The (100) surface of Ca2CuF8 (space group C2/m) (8.9 Å film) was studied in r2SCAN+SOC, where its magnetic moment equals 0.09 μ_B/atom.